## delafossite AgInO<sub>2</sub>, chromium-for-indium substitution (CrIn), on 1 of 7 sublattice sites
DFT (r2SCAN) results
unit-cell parameter a: 3.243 Å
length of lattice vector c: 18.88 Å
average distance from the dopant site to its 6 nearest neighbors: 2.019 Å
volume change per atom: -2.832 %

## MgIn2O4 (Imma), Ge substituting for In (6-fold site), 1 in 8
DFT (r2SCAN) results
unit-cell parameter a: 6.227 Å
unit cell dimension b: 6.320 Å
length of lattice vector c: 8.756 Å
average distance from the dopant site to its 6 nearest neighbors: 1.937 Å
volume change per atom: -1.828 %